Computed values

With r²SCAN, we obtain for HfZr3Pd2 in P4mm a bulk elastic modulus of 126 GPa.